WRh (P4/mmm), (110) surface, 7.7 Å film by PBEsol+DMFT -> calculated VBM–CBM gap 0.00 eV; vs lab value: bulk WRh (phase not stated): band gap 0 eV (a metal, no gap)
Fe$_2$Co$_3$Ge (iron cobalt germanide) (P-3m1), Cr incorporated on the Fe sublattice (site 2 of 3), 1/12 substitution by MACE-MPA-0 (machine-learned potential) -> substitutional energy 0.42 eV
ordered Al$_2$In$_{0.5}$Ga$_{0.5}$NAs$_2$ (Cm) by DFT (PBEsol) (remark: doubtful: the cell and its end members may not have kept one structure) -> ΔE$_{mix}$ vs. Cm In$_5$GaN$_2$As$_4$ and Cm Al$_5$GaN$_2$As$_4$ 20.91 meV/atom
Ta5Mo4 (I4/mmm), (101) surface, 12.1 Å film by HSE12 -> calculated VBM–CBM gap 0.00 eV
NiC$_4$N$_2$H$_8$O$_4$ (C2/m), atomically thin sheet, 1L by HSE06 hybrid DFT -> m$_e$* 2.55 mₑ
VMoN2 (P-6m2), (11-20) surface, 4.2 Å film by r2SCAN meta-GGA -> specific surface energy 2.91 J m⁻²
Zr2SbP (P63/mmc), Sc substituting for Zr, 1 in 16 by r2SCAN meta-GGA -> substitutional energy -0.11 eV
Cs$_2$TcCl$_4$I$_2$ (I4/mmm) by HSE12 -> mean density of states in a window of roughly ±0.4 eV centred on E$_F$ 0.502 states/eV per atom